Simulation summary

the reaction AlH(Cp)* → AlH* + (Cp)* on Al-terminated NiAl(100); RPBE//rev-vdW-DF2 (remark: an adsorbate's ring lies on the surface, and has nearly left its metal; the barrier may be far too high, as the path may not begin at the reactant's lowest pose; no saddle, as the path falls straight to the products); energy of the proposed path's top above the adsorbed reactant: 0.51 eV